First-principles data

| Compound | Symmetry | Method | Remark | Alloy formation enthalpy from the Pm parent compounds MgCd3Se2Te2 and MgCd3Se2S2 [meV per atom] |
|---|---|---|---|---|
| MgCd3Se2TeS | Pm | vdW-DF-cx | doubtful: it includes the strain energy of another functional's geometry | 9.850 |